Relaxed structures from a DFT study of interstitial As in Ge4SeS3 (P-1)

They can include metastable forms and reference structures, such as a clean host or a free molecule. Learned potentials proposed many of the starting structures, and made any amorphous part.

A periodic cell (AsGe32S24Se8, charge +3), relaxed in r2SCAN+rVV10 with forces of up to 0.11 eV/Å left:
65
Lattice="2.3529 -11.3034 -0.0003 -11.5463 -0.0593 -0.0006 -3.515 2.8268 -10.6645" pbc="T T T"
As -3.687 -5.807 -10.567
Ge -5.841 1.07 -9.572
Ge -13.736 -1.897 -9.461
Ge -8.091 -1.78 -9.485
Ge -12.477 -7.504 -9.362
Ge -6.905 -7.434 -9.36
Ge -11.461 0.988 -9.394
Ge -10.256 -4.653 -9.341
S -8.163 0.657 -9.166
S -9.228 -7.876 -9.078
S -3.416 -7.66 -9.074
S -10.444 -2.238 -9.116
S -4.676 -2.212 -9.091
S -13.849 0.528 -9.147
S -12.639 -5.101 -9.042
S -7.117 -4.975 -8.949
Ge -4.927 -4.453 -8.925
S -5.215 0.712 -7.184
Se -1.751 -2.162 -6.96
Se -7.607 -2.074 -6.956
S -10.918 0.577 -7.036
Se -0.559 -7.865 -6.922
Se -6.375 -7.799 -6.928
S -9.864 -5.029 -6.944
S -4.053 -4.93 -6.876
Ge -8.538 0.939 -6.755
Ge -2.816 0.904 -6.807
Ge -9.608 -7.461 -6.677
Ge -1.568 -4.638 -6.678
Ge -10.781 -1.83 -6.732
Ge -5.133 -1.631 -6.663
Ge -3.939 -7.327 -6.55
Ge -7.565 -4.568 -6.47
Ge -9.585 -9.639 -4.25
Ge -3.98 -9.531 -4.068
Ge -7.484 -6.802 -4.093
Ge -1.741 -6.681 -3.963
Ge -11.06 -3.922 -3.985
Ge -8.928 -1.074 -3.995
Ge -3.097 -1.016 -3.986
S -7.172 -9.234 -3.92
Ge -5.282 -3.83 -3.947
Se -10.785 -6.463 -3.795
Se -5.011 -6.377 -3.775
Se -12.115 -0.842 -3.814
Se -6.374 -0.733 -3.805
S -1.505 -9.125 -3.688
S -8.711 -3.479 -3.706
S -2.944 -3.392 -3.604
S -9.685 -9.337 -1.83
S -7.86 -6.324 -1.693
S -4.128 -9.229 -1.591
S -2.15 -6.252 -1.588
S -5.797 -3.531 -1.592
S 0.03 -3.522 -1.611
S -9.329 -0.626 -1.622
Ge -1.85 -9.623 -1.49
Ge -7.242 -9.514 -1.518
S -3.651 -0.535 -1.523
Ge -10.109 -6.982 -1.426
Ge -8.177 -3.949 -1.361
Ge -4.465 -6.776 -1.263
Ge -2.315 -3.856 -1.293
Ge -11.646 -1.151 -1.3
Ge -6.031 -1.164 -1.272

A periodic cell (AsGe32S24Se8, charge +3), relaxed in r2SCAN+rVV10 with forces of up to 0.16 eV/Å left:
65
Lattice="2.3529 -11.3034 -0.0003 -11.5463 -0.0593 -0.0006 -3.515 2.8268 -10.6645" pbc="T T T"
Ge -1.143 -7.329 -9.48
Ge -7.976 -1.806 -9.474
Ge -2.299 -1.797 -9.546
Ge -5.778 1.095 -9.461
Ge -6.836 -7.45 -9.422
Ge -10.276 -4.711 -9.373
Ge -4.538 -4.645 -9.383
Ge -11.411 0.978 -9.362
S -13.867 0.606 -9.173
S -8.124 0.633 -9.156
S -9.21 -7.919 -9.097
S -3.507 -7.795 -9.111
S -12.707 -4.994 -9.08
S -6.917 -5.039 -9.1
S -10.338 -2.284 -9.141
S -4.64 -2.207 -9.133
S -5.338 0.667 -7.092
Se -0.615 -7.712 -6.968
S -9.757 -5.099 -7.018
S -4.03 -4.984 -7.021
Se -7.493 -2.184 -6.978
Se -1.688 -2.084 -7.006
S -10.919 0.543 -7.019
Ge -3.114 1.184 -7.029
Se -6.367 -7.828 -6.931
Ge -9.573 -7.488 -6.764
Ge -10.676 -1.879 -6.825
Ge -5.014 -1.787 -6.798
Ge -3.872 -7.393 -6.719
Ge -7.379 -4.714 -6.72
Ge -1.671 -4.647 -6.682
Ge -8.531 0.96 -6.742
As -1.704 0.027 -5.201
Ge -4.131 -9.556 -3.979
Ge -7.646 -6.74 -3.985
Ge -1.849 -6.72 -3.974
Ge -5.388 -3.934 -4.007
Ge -8.975 -1.097 -3.857
Se -10.794 -6.739 -3.79
Se -5.103 -6.445 -3.777
Ge -11.121 -3.797 -3.809
Se -5.963 -0.796 -3.835
Ge -10.06 -9.188 -3.723
S -7.727 -9.152 -3.668
S -8.756 -3.494 -3.686
S -3.033 -3.342 -3.724
Ge -3.497 -1.087 -3.744
S -1.829 -9.074 -3.637
Se -11.536 -1.21 -3.601
S -4.634 -9.217 -1.622
S -8.003 -6.35 -1.599
S -2.262 -6.276 -1.617
S -5.782 -3.578 -1.617
S -9.021 -0.719 -1.464
S -3.322 -0.597 -1.519
S 1.119 -9.165 -1.428
S 0.041 -3.666 -1.417
Ge -6.997 -9.594 -1.26
Ge -4.65 -6.783 -1.281
Ge -8.169 -3.931 -1.322
Ge -2.41 -3.899 -1.256
Ge -1.314 -9.455 -1.242
Ge -10.355 -6.756 -1.206
Ge -5.775 -1.17 -1.211
Ge -11.374 -1.303 -0.943

A periodic cell (AsGe72S54Se18, charge +3), relaxed in r2SCAN+rVV10:
145
Lattice="6.8548 8.5378 -10.6638 6.9353 8.5062 10.6651 10.3842 -8.4173 -10.6642" pbc="T T T"
S 15.456 -2.079 -17.529
Se 17.574 1 -17.443
Ge 14.486 1.199 -17.36
Ge 16.393 1.947 -14.655
Ge 13.12 4.706 -14.725
Ge 14.115 -0.955 -14.643
Ge 18.856 4.855 -14.619
S 16.539 -0.521 -14.352
Se 13.215 2.184 -14.413
S 15.479 5.094 -14.354
Se 18.921 2.3 -14.293
S 21.231 5.134 -14.299
S 12.604 5.031 -12.364
S 13.775 -0.613 -12.276
S 10.298 2.204 -12.288
S 16.074 2.251 -12.279
S 18.365 5.075 -12.258
S 11.481 -3.458 -12.227
Ge 10.23 4.594 -12.134
Ge 12.589 7.443 -12.065
Ge 15.976 4.677 -11.982
Ge 11.388 -1.031 -11.949
Ge 13.701 1.809 -11.919
Ge 18.323 7.494 -11.895
Ge 10.282 6.907 -10.485
Ge 10.41 -7.287 -9.362
Ge 9.287 -1.65 -9.442
Ge 15.077 -1.68 -9.421
Ge 11.614 1.136 -9.427
Ge 17.386 1.171 -9.366
Ge 8.202 3.938 -9.377
Ge 13.913 3.986 -9.449
Ge 19.691 4.029 -9.401
Ge 16.217 6.833 -9.423
Ge 12.794 9.577 -9.354
Ge 12.783 -4.562 -9.28
Ge 22.038 6.877 -9.282
S 11.526 3.555 -9.156
S 12.715 -2.133 -9.101
S 9.225 0.777 -9.093
S 15.015 0.752 -9.093
S 17.31 3.585 -9.11
S 8.264 6.427 -9.138
S 13.837 6.415 -9.124
S 19.649 6.431 -9.069
S 10.364 8.996 -9.138
S 16.064 9.247 -9.1
S 21.835 9.289 -9.06
S 10.385 -4.874 -9.044
As 9.511 7.59 -7.465
S 12.152 0.727 -7.061
S 16.737 6.392 -7.064
S 7.519 -4.938 -6.992
S 6.355 0.711 -7.044
Se 14.377 3.608 -6.958
Se 18.92 9.282 -6.956
S 13.285 -4.776 -6.852
Se 9.764 -2.013 -6.946
Se 8.645 3.631 -6.911
Se 13.171 9.209 -6.897
Ge 6.522 -1.701 -6.762
Ge 11.183 3.75 -6.775
S 11.223 6.165 -6.826
Ge 9.877 -4.541 -6.676
Ge 12.284 -1.666 -6.729
Ge 8.723 1.077 -6.719
Ge 14.51 1.081 -6.725
Ge 5.369 3.919 -6.699
Ge 16.888 4 -6.744
Ge 13.559 6.711 -6.746
Ge 19.092 6.768 -6.708
Ge 15.692 9.651 -6.722
Ge 9.576 10.015 -5.87
Ge 7.102 7 -5.804
Ge 8.505 -1.044 -4.017
Ge 4.998 1.874 -3.988
Ge 10.832 1.868 -3.962
Ge 15.428 7.54 -3.962
Ge 17.65 10.271 -4
Ge 14.2 13.226 -3.999
Ge 14.23 -0.994 -3.94
Ge 16.562 1.922 -3.946
Ge 7.27 4.633 -3.894
Ge 13.047 4.639 -3.93
Ge 18.795 4.667 -3.939
Ge 11.864 10.269 -3.88
Se 5.219 -0.678 -3.837
Ge 9.684 7.495 -3.845
S 16.618 13.535 -3.776
Se 10.997 -0.648 -3.732
S 7.371 2.25 -3.692
S 18.943 2.259 -3.678
Se 3.989 4.955 -3.706
Se 9.772 4.993 -3.694
Se 15.555 5.025 -3.714
S 17.797 7.883 -3.656
Se 14.341 10.699 -3.746
S 13.189 2.24 -3.643
S 12.026 7.883 -3.613
S 2.218 -0.634 -1.684
S 8.069 -0.623 -1.637
S 13.845 -0.599 -1.568
S 4.517 2.153 -1.608
S 10.298 2.188 -1.6
S 16.096 2.219 -1.572
S 12.634 5.047 -1.566
S 14.929 7.889 -1.596
S 13.754 13.544 -1.619
S 6.848 5 -1.547
S 9.182 7.78 -1.514
S 11.516 10.71 -1.533
Ge 2.129 1.849 -1.343
Ge 7.92 1.798 -1.321
Ge 13.703 1.82 -1.284
Ge 11.364 13.147 -1.286
Ge 13.595 15.938 -1.288
Ge 4.455 4.572 -1.223
Ge 10.268 4.597 -1.198
Ge 16.039 4.639 -1.224
Ge 6.81 7.378 -1.182
Ge 12.559 7.461 -1.247
Ge 14.853 10.298 -1.246
Ge 9.244 10.156 -0.91
Ge 11.598 1.147 1.225
Ge 10.469 6.746 1.194
Ge 8.158 3.886 1.303
Ge 13.954 3.962 1.3
Ge 12.833 9.663 1.272
S 8.081 6.332 1.528
S 13.855 6.392 1.548
S 10.407 9.209 1.5
S 5.763 3.462 1.632
S 11.559 3.561 1.582
S 12.738 12.095 1.595
S 7.537 9.164 3.623
S 8.687 3.518 3.652
Se 5.196 6.364 3.72
Se 10.94 6.407 3.691
Se 9.791 12.035 3.734
Ge 11.066 3.877 3.942
Ge 7.697 6.755 3.888
Ge 9.9 9.523 3.887
Ge 5.318 3.848 3.994
Ge 9.683 7.372 6.533
Se 6.363 7.813 6.914

A periodic cell (AsGe72S54Se18, charge +3), relaxed in r2SCAN+rVV10:
145
Lattice="6.8548 8.5378 -10.6638 6.9353 8.5062 10.6651 10.3842 -8.4173 -10.6642" pbc="T T T"
Ge 14.54 1.255 -17.449
Ge 14.404 -0.906 -14.621
Ge 16.612 1.811 -14.597
Ge 13.167 4.752 -14.626
Ge 18.917 4.752 -14.623
Se 13.371 2.246 -14.45
Se 14.392 -3.43 -14.412
S 15.518 5.114 -14.322
S 21.269 5.161 -14.323
S 13.969 -0.599 -12.271
S 10.468 2.252 -12.337
S 12.634 5.059 -12.276
S 18.419 5.08 -12.261
S 11.466 -3.364 -12.248
S 16.179 2.261 -12.239
Ge 11.381 -0.937 -12.103
Ge 10.263 4.651 -11.991
Ge 16.037 4.677 -11.962
Ge 13.825 1.794 -11.936
Ge 12.549 7.464 -11.896
Ge 18.333 7.501 -11.9
Ge 10.506 -7.33 -9.461
Ge 12.839 -4.509 -9.365
Ge 9.462 -1.683 -9.355
Ge 15.098 -1.614 -9.414
Ge 11.688 1.165 -9.354
Ge 8.195 3.908 -9.432
Ge 13.93 4.007 -9.424
Ge 19.652 4.048 -9.426
Ge 10.502 6.776 -9.359
Ge 16.245 6.828 -9.404
Ge 22.001 6.883 -9.417
Ge 17.385 1.193 -9.324
S 10.449 -4.911 -9.096
S 12.742 -2.081 -9.089
S 11.543 3.57 -9.089
S 17.286 3.608 -9.093
S 8.106 6.316 -9.089
S 13.867 6.424 -9.085
S 19.627 6.468 -9.117
S 10.373 9.201 -9.087
S 16.113 9.247 -9.133
S 21.915 9.308 -9.143
S 9.27 0.72 -9.017
S 15.003 0.792 -9.044
S 7.537 -4.88 -7.14
S 12.155 0.73 -6.998
S 5.225 6.381 -7.038
S 11.02 6.367 -6.993
S 16.801 6.42 -7.039
Se 7.459 9.202 -6.967
Se 18.992 9.326 -7.019
Se 9.83 -2.094 -6.917
Se 15.559 -2.04 -6.935
S 17.81 0.796 -6.925
Se 8.637 3.575 -6.936
Se 14.384 3.632 -6.931
Se 20.098 3.724 -6.898
Se 13.243 9.254 -6.934
Ge 9.925 -4.627 -6.755
S 6.358 0.728 -6.81
Ge 12.35 -1.68 -6.717
Ge 8.822 1.088 -6.653
Ge 14.522 1.115 -6.668
Ge 11.162 3.968 -6.718
Ge 16.9 4.021 -6.721
Ge 7.601 6.687 -6.744
Ge 13.404 6.734 -6.728
Ge 19.168 6.793 -6.743
Ge 9.964 9.603 -6.743
Ge 15.758 9.636 -6.75
Ge 6.491 -1.692 -6.567
Ge 5.277 4.032 -6.601
Ge 15.741 7.513 -4.213
Ge 9.7 7.52 -4.057
Ge 17.844 10.31 -4.064
Ge 10.825 1.891 -3.964
Ge 16.57 1.916 -3.964
Ge 7.208 4.636 -3.962
Ge 13.049 4.714 -3.989
Ge 8.494 -1.028 -3.934
Ge 14.262 -0.974 -3.945
Ge 5.014 1.874 -3.926
Ge 18.793 4.719 -3.944
Ge 11.936 10.418 -3.944
Ge 14.286 13.259 -3.947
Se 9.736 4.993 -3.778
Se 15.578 4.993 -3.792
S 18.151 7.891 -3.841
Se 14.468 10.714 -3.832
Se 5.178 -0.646 -3.708
Se 10.996 -0.632 -3.727
S 7.379 2.241 -3.651
S 18.938 2.306 -3.659
S 12.131 7.966 -3.691
Se 8.733 10.625 -3.713
S 16.638 13.621 -3.653
S 13.158 2.347 -3.584
S 6.461 7.81 -3.634
S 15.467 7.81 -1.889
S 8.056 -0.623 -1.584
S 13.844 -0.566 -1.566
S 4.521 2.179 -1.571
S 10.28 2.2 -1.612
S 16.116 2.255 -1.593
S 6.816 5.031 -1.56
S 9.533 7.791 -1.557
S 11.563 10.778 -1.561
S 13.784 13.526 -1.576
S 2.283 -0.635 -1.538
S 12.44 5.216 -1.539
Ge 11.887 7.431 -1.478
Ge 15.133 10.124 -1.502
Ge 2.137 1.778 -1.287
Ge 7.893 1.779 -1.295
Ge 10.069 4.565 -1.278
Ge 16.038 4.702 -1.289
Ge 6.668 7.376 -1.289
Ge 11.406 13.202 -1.303
Ge 13.767 1.836 -1.238
Ge 4.426 4.573 -1.239
Ge 9.235 10.284 -1.24
Ge 13.713 15.945 -1.216
As 13.652 8.419 0.094
Ge 5.892 1.115 1.249
Ge 11.606 1.158 1.162
Ge 13.889 3.947 1.177
Ge 8.199 3.935 1.322
Ge 10.44 6.793 1.393
S 5.822 3.54 1.615
S 11.554 3.594 1.559
S 8.118 6.372 1.633
S 13.924 6.537 1.61
S 12.654 12.007 1.626
S 10.243 9.25 1.795
Ge 12.446 9.755 1.797
S 2.955 3.473 3.652
S 8.751 3.512 3.658
Se 10.954 6.393 3.816
Ge 5.32 3.846 3.967
Ge 11.116 3.835 3.96
Ge 7.649 6.797 4.021
Ge 9.722 9.645 4.231
Ge 9.602 7.481 6.774
Se 6.378 7.804 6.959

A periodic cell (AsGe32S24Se8, charge +3), relaxed in r2SCAN+rVV10 with forces of up to 0.12 eV/Å left:
65
Lattice="2.3529 -11.3034 -0.0003 -11.5463 -0.0593 -0.0006 -3.515 2.8268 -10.6645" pbc="T T T"
Ge -12.687 -7.314 -9.838
Ge -7.023 -7.329 -9.543
Ge -4.648 -4.513 -9.488
Ge -5.708 0.944 -9.496
Ge -10.298 -4.629 -9.376
Ge -8.028 -1.811 -9.424
Ge -2.219 -1.83 -9.432
Ge -11.357 0.995 -9.36
S -3.461 -7.874 -9.221
S -13.745 0.528 -9.165
S -12.713 -4.983 -9.138
S -7.01 -4.937 -9.081
S -10.403 -2.222 -9.084
S -4.654 -2.141 -9.125
S -8.061 0.625 -9.105
S -9.3 -7.888 -8.996
Se -0.589 -7.853 -7.176
Ge -4.143 -7.14 -7.169
S -4.042 -4.904 -7.075
S -5.071 0.614 -7.143
Se -6.409 -7.793 -6.976
S -9.811 -5.023 -6.985
S -10.856 0.59 -6.996
Se -1.746 -2.154 -6.916
Se -7.551 -2.11 -6.916
Ge -2.651 0.882 -6.86
Ge -1.588 -4.668 -6.755
Ge -7.433 -4.634 -6.667
Ge -10.752 -1.825 -6.707
Ge -5.034 -1.787 -6.714
Ge -8.479 0.922 -6.731
Ge -9.614 -7.381 -6.625
As -2.557 -8.253 -5.676
Ge -11.115 -3.862 -3.978
Ge -5.336 -3.851 -3.956
Ge -8.858 -1.122 -3.973
Ge -9.869 -9.599 -3.912
Ge -7.698 -6.797 -3.95
Ge -3.048 -1.111 -3.947
Se -5.215 -6.378 -3.754
Se -6.311 -0.737 -3.751
Ge -4.018 -9.572 -3.702
S -7.506 -9.198 -3.652
Se -10.95 -6.455 -3.732
S -8.73 -3.536 -3.675
S -2.935 -3.531 -3.682
Se -12.076 -0.8 -3.746
Ge -1.723 -7.027 -3.615
S -1.628 -9.324 -3.217
S -8.093 -6.346 -1.592
S -2.401 -6.262 -1.564
S -5.805 -3.542 -1.598
S -0.018 -3.514 -1.601
S -9.202 -0.716 -1.593
S 1.233 -9.187 -1.453
S -3.41 -0.8 -1.529
S -4.638 -9.148 -1.449
Ge -7.03 -9.623 -1.308
Ge -4.814 -6.689 -1.255
Ge -8.206 -3.914 -1.312
Ge -2.418 -3.792 -1.341
Ge -11.565 -1.17 -1.271
Ge -10.423 -6.802 -1.156
Ge -5.816 -1.151 -1.23
Ge -1.127 -9.743 -0.913

A periodic cell (AsGe72S54Se18, charge +1), relaxed in r2SCAN+rVV10:
145
Lattice="6.8548 8.5378 -10.6638 6.9353 8.5062 10.6651 10.3842 -8.4173 -10.6642" pbc="T T T"
Ge 14.595 1.154 -17.389
Ge 13.074 4.761 -14.622
Ge 18.845 4.781 -14.626
Ge 14.012 -0.946 -14.493
Ge 16.39 2.137 -14.549
Se 14.39 -3.421 -14.367
Se 13.193 2.214 -14.399
Se 18.941 2.244 -14.367
S 21.206 5.148 -14.336
S 15.423 5.176 -14.307
As 16.336 -0.265 -13.719
S 12.58 5.039 -12.254
S 18.329 5.114 -12.258
S 11.452 -3.39 -12.233
S 13.594 -0.538 -12.168
S 10.302 2.23 -12.241
S 15.984 2.421 -12.186
Ge 10.19 4.652 -11.974
Ge 11.22 -0.971 -11.935
Ge 13.588 1.927 -11.902
Ge 15.928 4.817 -11.941
Ge 12.54 7.464 -11.875
Ge 18.304 7.526 -11.907
Ge 10.485 -7.299 -9.513
Ge 8.143 3.914 -9.475
Ge 10.518 6.779 -9.452
Ge 12.83 -4.53 -9.361
Ge 9.312 -1.674 -9.387
Ge 15.068 -1.64 -9.403
Ge 13.905 3.999 -9.404
Ge 19.669 4.034 -9.42
S 8.106 6.356 -9.373
Ge 16.248 6.817 -9.351
Ge 21.986 6.863 -9.423
Ge 11.629 1.134 -9.342
Ge 17.396 1.182 -9.33
S 10.442 -4.894 -9.085
S 12.718 -2.111 -9.067
S 11.531 3.55 -9.085
S 17.291 3.603 -9.082
S 13.856 6.413 -9.061
S 19.612 6.447 -9.057
S 10.397 9.193 -9.111
S 21.907 9.288 -9.099
S 9.247 0.746 -9.038
S 15.022 0.761 -9.046
S 16.146 9.239 -9.048
S 5.26 6.337 -7.104
S 10.963 6.372 -7.063
Se 7.466 9.21 -7.055
S 7.591 -4.974 -6.989
S 6.373 0.701 -6.997
S 12.163 0.706 -6.995
S 16.766 6.392 -6.991
Ge 7.643 6.682 -7.032
Se 9.809 -2.072 -6.915
Se 8.584 3.637 -6.943
Se 14.389 3.605 -6.919
Se 13.213 9.256 -6.936
Se 19.01 9.281 -6.927
Ge 5.371 3.93 -6.764
Ge 9.96 9.566 -6.752
Ge 9.955 -4.599 -6.704
Ge 6.551 -1.703 -6.675
Ge 12.315 -1.695 -6.696
Ge 8.724 1.108 -6.681
Ge 14.521 1.084 -6.674
Ge 11.103 3.987 -6.727
Ge 16.905 3.992 -6.71
Ge 13.327 6.73 -6.709
Ge 19.132 6.76 -6.688
Ge 15.726 9.624 -6.683
S 7.304 7.152 -4.428
Ge 5.152 1.814 -3.969
Ge 16.601 1.907 -3.969
Ge 17.609 10.337 -3.956
Ge 14.243 13.204 -3.98
Ge 14.226 -0.982 -3.947
Ge 8.405 -0.944 -3.888
Ge 10.829 1.889 -3.95
Ge 7.232 4.643 -3.873
Ge 13.056 4.638 -3.945
Ge 18.8 4.668 -3.924
Ge 15.353 7.567 -3.916
Ge 11.894 10.28 -3.949
Se 9.771 5.019 -3.754
Ge 9.653 7.511 -3.753
Se 5.22 -0.7 -3.714
Se 10.948 -0.623 -3.725
S 13.204 2.241 -3.654
S 18.968 2.281 -3.657
Se 15.552 5.047 -3.724
S 17.734 7.937 -3.663
Se 14.39 10.678 -3.71
S 16.608 13.584 -3.662
S 7.501 2.088 -3.628
S 12.102 7.896 -3.636
S 2.292 -0.642 -1.599
S 13.819 -0.588 -1.579
S 4.593 2.161 -1.602
S 10.358 2.203 -1.576
S 16.111 2.224 -1.6
S 12.645 5.055 -1.565
S 11.452 10.719 -1.588
S 13.739 13.522 -1.629
S 8.065 -0.64 -1.5
S 6.889 5.009 -1.497
S 9.168 7.857 -1.488
S 14.953 7.863 -1.534
Ge 2.198 1.769 -1.306
Ge 7.952 1.78 -1.283
Ge 13.721 1.833 -1.299
Ge 12.562 7.476 -1.268
Ge 11.355 13.147 -1.32
Ge 4.505 4.557 -1.2
Ge 10.29 4.603 -1.234
Ge 16.027 4.632 -1.233
Ge 9.095 10.322 -1.225
Ge 14.874 10.288 -1.212
Ge 13.707 15.944 -1.246
Ge 6.893 7.328 -0.747
Ge 5.915 1.103 1.23
Ge 11.657 1.146 1.256
Ge 8.265 3.875 1.338
Ge 13.997 3.961 1.329
Ge 10.551 6.759 1.306
Ge 12.798 9.594 1.298
S 12.695 12.014 1.538
S 5.861 3.52 1.599
S 11.606 3.565 1.633
S 8.177 6.296 1.639
S 13.881 6.379 1.623
S 10.413 9.185 1.608
S 2.983 3.431 3.66
S 8.747 3.489 3.697
Se 5.203 6.353 3.711
S 7.549 9.155 3.666
Se 9.784 12.053 3.721
Se 10.977 6.394 3.783
Ge 5.346 3.817 3.957
Ge 11.12 3.86 4
Ge 7.693 6.761 3.999
Ge 9.925 9.528 3.967
Ge 9.633 7.453 6.712
Se 6.359 7.806 6.909

A periodic cell (AsGe72S54Se18, charge -1), relaxed in r2SCAN+rVV10:
145
Lattice="6.8548 8.5378 -10.6638 6.9353 8.5062 10.6651 10.3842 -8.4173 -10.6642" pbc="T T T"
Ge 14.506 1.327 -17.374
Ge 14.249 -0.887 -14.622
Ge 16.481 1.874 -14.567
Ge 13.128 4.746 -14.632
Se 14.379 -3.424 -14.4
Se 13.226 2.22 -14.398
S 16.618 -0.538 -14.309
Se 18.983 2.249 -14.273
Ge 18.812 4.787 -14.317
S 15.499 5.086 -14.279
S 21.206 5.138 -14.177
S 11.412 -3.353 -12.325
S 13.731 -0.583 -12.257
S 10.298 2.241 -12.29
S 12.587 5.065 -12.277
S 16.062 2.266 -12.191
Ge 11.325 -0.941 -12.002
Ge 10.187 4.663 -11.995
Ge 13.685 1.827 -11.889
Ge 15.933 4.686 -11.87
S 18.332 5.116 -11.925
Ge 12.541 7.473 -11.929
Ge 18.298 7.548 -11.826
Ge 12.689 -4.405 -9.82
Ge 13.882 4.022 -9.454
Ge 10.492 -7.306 -9.408
Ge 9.312 -1.68 -9.394
Ge 15.056 -1.641 -9.42
Ge 11.613 1.192 -9.371
Ge 8.134 3.953 -9.415
Ge 19.655 4.05 -9.437
Ge 10.527 6.66 -9.403
Ge 16.246 6.826 -9.356
Ge 17.367 1.161 -9.335
Ge 22.02 6.891 -9.335
S 11.496 3.631 -9.166
S 10.46 9.059 -9.169
S 10.425 -4.899 -9.07
S 12.688 -2.081 -9.092
S 9.214 0.741 -9.111
S 8.105 6.359 -9.087
S 13.859 6.434 -9.086
S 16.12 9.244 -9.084
S 21.908 9.318 -9.058
S 14.97 0.761 -9.047
S 17.279 3.579 -9.043
S 19.638 6.471 -9.038
S 7.343 -4.872 -7.054
S 6.386 0.691 -6.998
S 11.994 0.977 -7.046
Se 14.376 3.65 -6.952
S 11.007 6.33 -7.041
S 5.223 6.355 -6.991
S 16.766 6.402 -7.002
Se 9.767 -2.044 -6.9
Se 8.643 3.562 -6.939
Se 20.16 3.645 -6.922
Se 7.496 9.227 -6.942
Se 13.225 9.266 -6.945
Se 18.963 9.306 -6.948
Ge 11.171 3.889 -6.771
Ge 10.042 9.384 -6.814
Ge 9.964 -4.599 -6.681
Ge 6.55 -1.723 -6.737
Ge 12.321 -1.688 -6.708
Ge 8.776 1.036 -6.733
Ge 14.344 1.124 -6.696
Ge 5.347 3.948 -6.704
Ge 16.882 3.997 -6.692
Ge 7.599 6.704 -6.719
Ge 13.347 6.724 -6.711
Ge 19.135 6.784 -6.687
Ge 15.743 9.662 -6.708
S 12.428 -4.127 -6.177
Ge 8.502 -1.064 -3.975
Ge 5.042 1.864 -3.973
Ge 10.828 1.854 -3.969
Ge 16.569 1.923 -3.956
Ge 7.279 4.627 -3.978
Ge 13.03 4.647 -3.997
Ge 18.817 4.69 -4.015
Ge 9.619 7.555 -3.963
Ge 15.395 7.59 -3.992
Ge 11.839 10.331 -3.957
Ge 17.648 10.364 -3.993
Ge 14.223 13.237 -3.962
Ge 14.211 -1.012 -3.898
Se 9.784 5.017 -3.767
Se 15.533 5.054 -3.771
Se 14.357 10.707 -3.753
Se 5.188 -0.662 -3.744
Se 11 -0.677 -3.7
Se 16.725 -0.605 -3.718
S 7.411 2.224 -3.669
S 13.192 2.247 -3.664
S 18.945 2.301 -3.669
S 11.993 7.922 -3.684
S 17.772 7.961 -3.701
S 16.606 13.586 -3.691
S 2.292 -0.666 -1.607
S 8.061 -0.624 -1.608
S 4.544 2.186 -1.603
S 10.328 2.206 -1.608
S 16.093 2.266 -1.59
S 6.893 5.026 -1.608
S 12.645 5.074 -1.63
S 9.153 7.833 -1.572
S 14.913 7.893 -1.625
S 11.475 10.704 -1.569
S 13.767 13.541 -1.573
S 13.824 -0.565 -1.529
Ge 2.164 1.762 -1.317
Ge 7.95 1.795 -1.319
Ge 13.711 1.856 -1.284
Ge 4.508 4.595 -1.256
Ge 10.268 4.632 -1.276
Ge 15.985 4.691 -1.278
Ge 6.766 7.436 -1.289
Ge 12.523 7.49 -1.328
Ge 14.86 10.309 -1.267
Ge 9.106 10.233 -1.161
Ge 11.393 13.126 -1.203
Ge 13.712 15.954 -1.231
Ge 6.003 1.019 1.209
Ge 11.636 1.162 1.215
Ge 8.373 3.912 1.266
Ge 13.94 3.982 1.288
Ge 10.493 6.803 1.254
Ge 12.81 9.611 1.323
S 6.02 3.465 1.477
S 11.541 3.576 1.509
S 8.134 6.337 1.58
S 13.861 6.42 1.551
S 10.416 9.211 1.605
S 12.692 12.037 1.599
As 3.311 3.214 3.064
S 8.791 3.509 3.637
Se 5.201 6.326 3.709
Se 10.979 6.391 3.728
S 7.537 9.16 3.674
Ge 5.611 3.814 3.832
Ge 11.19 3.857 3.905
Ge 7.689 6.76 3.944
Ge 9.91 9.535 3.967
Ge 9.614 7.447 6.687
